DFT results

Q: What does r²SCAN+rVV10 give for C2H2KN9 (P2_1/c, No. 14)?
A: The principal EFG component V_zz at the K site is 1.30 ×10²¹ V/m², the η of the EFG at K is 0.35, the magnitude of e²qQ/h at the K site is 1.89 MHz and the highest zero-field quadrupole resonance frequency of the K nuclei is 0.966 MHz.

Q: What does r²SCAN+rVV10 give for RaPb2(CO3)2F2 (R-3m)?
A: The principal EFG component V_zz at the Ra site is -13.9 ×10²¹ V/m², the η of the EFG at Ra is 0.00, the principal EFG component V_zz at the Pb site is -16.4 ×10²¹ V/m², the η of the EFG at Pb is 0.00, the principal EFG component V_zz at the C site is 3.02 ×10²¹ V/m² and the η of the EFG at C is 0.00.

Q: What does DFT-r2SCAN give for Ga5 Rh1 Ti6 (Immm, No. 71)?
A: The principal EFG component V_zz at the Rh site is -8.27 ×10²¹ V/m² and the η of the EFG at Rh is 0.65.

Q: What does DFT-r2SCAN give for Co1 Pt2 (I4/mmm, No. 139)?
A: The principal EFG component V_zz at the Co site is -6.32 ×10²¹ V/m², the η of the EFG at Co is 0.00, the magnitude of e²qQ/h at the Co site is 64.2 MHz and the highest zero-field quadrupole resonance frequency of the Co nuclei is 13.8 MHz.

Q: What does DFT-r2SCAN give for YHfPd2 (P4/mmm)?
A: The principal EFG component V_zz at the Pd site is -5.89 ×10²¹ V/m², the η of the EFG at Pd is 0.00, the magnitude of e²qQ/h at the Pd site is 94.0 MHz and the highest zero-field quadrupole resonance frequency of the Pd nuclei is 28.2 MHz.

Task: estimate the DFT-r2SCAN result for Pd1 Ru1 Sb2 Zr2 (I-42d, No. 122).
Answer: principal EFG component V_zz at the Zr site -3.23 ×10²¹ V/m², η of the EFG at Zr 0.90, magnitude of e²qQ/h at the Zr site 13.7 MHz, highest zero-field quadrupole resonance frequency of the Zr nuclei 3.69 MHz, principal EFG component V_zz at the Ru site 0.59 ×10²¹ V/m² and η of the EFG at Ru 0.00

Q: What does DFT-r2SCAN give for LiTl(CO3)2 (R-3)?
A: The principal EFG component V_zz at the Li site is -0.045 ×10²¹ V/m², the η of the EFG at Li is 0.00, the magnitude of e²qQ/h at the Li site is 0.044 MHz, the highest zero-field quadrupole resonance frequency of the Li nuclei is 0.022 MHz, the principal EFG component V_zz at the Tl site is -2.67 ×10²¹ V/m² and the η of the EFG at Tl is 0.00.

Task: estimate the DFT-r2SCAN result for Ir4 Zn1 (I4/m, No. 87).
Answer: principal EFG component V_zz at the Zn site 0.91 ×10²¹ V/m², η of the EFG at Zn 0.00, magnitude of e²qQ/h at the Zn site 2.68 MHz and highest zero-field quadrupole resonance frequency of the Zn nuclei 0.804 MHz